Calculated properties

monoclinic zirconia (space group No. 14), carbon at the oxygen position next to carbon at the oxygen position, charge 0, on the O site with 4 Zr at 2.15 to 2.27 Å and the O site with 3 Zr at 2.05 to 2.16 Å, atom: Zr with 5 O at 2.03 to 2.45 Å and 2 C at 2.16 to 2.21 Å, 2.2 Å from the defect / HSE06 ΔSCF on r²SCAN geometries (remark: such values missed their lab check, which had only other elements) / Zr 3d core-level binding energy shift from the defect-free crystal -1.63 eV
α-AlF3(01-12) at its sixfold site, ligand transfer F* + TiCl4 → Cl* + TiFCl3, which hands Cl to a top Al atom (originally bonded to 6 F; already with 2 Cl in place of as many F), 1.92 nm² cell / rev-vdW-DF2//r²SCAN+rVV10 (remark: not checked against measurements; the ligand ends on another atom) / reaction energy at infinite separation of both reactants and products 0.15 eV
interstitial H in amorphous In-Si-Zn oxide (In:Si:Zn = 3:1:2), mean over sites, Fermi level at the conduction band minimum, against ½H2 / r²SCAN (remark: a learned potential made the glass; not checked against measurements; some of its traps are shallow in r2SCAN, and may ionise in a larger cell) / E^f (q = -1) 0.66 eV
oxygen vacancy (V_O) close to the interface between amorphous La2O3 and amorphous HfO2, a-La2O3 side, 1.2 Å from interface 1, local coordination 1 Hf + 3 La / r²SCAN (remark: one site in one model; the same calculation in HSE06 missed its lab check) / U_eff (q = 0) 0.61 eV / U_eff (q = -1) 0.25 eV
low quartz (silica), fluorine at the oxygen position next to magnesium at the silicon position, global-minimum configuration found for each charge state / HSEsol (remark: the supercell may bias an open shell's anisotropy; not checked against measurements) / lowest principal elastic dipole moment at charge 0 (positive sign: defect expands the lattice) -0.3 eV / intermediate principal elastic dipole component, charge 0 (sign convention: positive = expansive) 1.9 eV / maximum eigenvalue of the elastic dipole tensor Pij for q = 0 (positive = expansive) 8.4 eV
tetragonal Ta4N5 (tantalum nitride) (space group No. 87), platinum interstitial / optB86b-vdW on r²SCAN geometries (remark: not checked against measurements) / solution energy of Pt relative to bulk Pt 4.41 eV
HBr adsorbed on bare tetragonal SrTiO3(001), SrO-ended, coverage 0.83 per nm², reacted: split into Br (on Sr) and H (on O), 1 Br-H bond opened / rev-vdW-DF2//r²SCAN+rVV10 (remark: not checked against measurements; the real surface's reconstruction is left out; other products may be lower) / E_ads for reactive adsorption from the gas phase (negative if exothermic) -2.61 eV
parallel bilayer of ZnBr2 in the CdI2 structure on ZrSe2, stacking AbC–AbC, stacking listed bottom to top, anions in uppercase, layers strained to a common in-plane lattice constant / r²SCAN+rVV10 (remark: not checked against measurements) / Γ-point valence band edge referenced to the upper vacuum level -5.833 eV / share of the VBM partial charge density in layer 1 from the bottom 100 % / share of the VBM partial charge density in layer 2 from the bottom 0.00 % / E_CBM at M w.r.t. the vacuum above the top surface -5.092 eV / layer-projected weight of the conduction band minimum (CBM) on layer 1 from the bottom 99 % / layer-projected weight of the conduction band minimum (CBM) on layer 2 from the bottom 1 %